Simulation summary

According to DFT-r2SCAN, Sn3Ge4SeTe6 [Cm] (-3% biaxial strain in the (001) plane, other dimensions held) has an elastic strain energy of 13.68 meV per atom and a mean biaxial stress (tension positive) of -2.580 GPa.